Simulation summary

- Cd₃STeSe (Cm): TM ΔE_mix vs. P3m1 Cd₃STe₂ and P3m1 Cd₃SSe₂ 2.836 meV per atom